DFT results

HSE06 run on indium gallium zinc oxide InGaZnO4 [P2/m, #10], N_i, Ga and Zn ordered in rows, charge +2, spin 1/2, about Cs symmetry, nucleus: Zn with 3 O at 1.94 to 1.96 Å, 2.99 Å from the atom with the most spin, mean of 2 alike finished: eQV_zz/h (⁶⁷Zn) = 36.3 MHz, asymmetry of the EFG tensor = 0.28, site spin magnetisation (Voronoi-cell integration) = 0.004 electrons, Ns↑ − Ns↓ in the atom's PAW sphere = 0.001 electrons, local p-channel spin population (PAW-sphere projection) = 0.002 electrons, d-orbital spin population in the atom's PAW sphere = 0.001 electrons
r²SCAN on HSE06 geometries run on zinc oxide ZnO, H_i-N_O complex, charge +1, spin 1/2, about Cs symmetry, nucleus: Zn with 3 O at 1.96 to 1.98 Å and 1 N at 1.98 Å, 1.98 Å from the atom with the most spin, mean of 2 alike finished: eQV_zz/h (⁶⁷Zn) = 6.02 MHz, site spin magnetisation (Voronoi-cell integration) = 0.016 electrons